Simulation summary

LDA predicts that orthorhombic ScAlN2 (space group Pmmn, No. 59) has a formation energy of -1.89 eV/atom.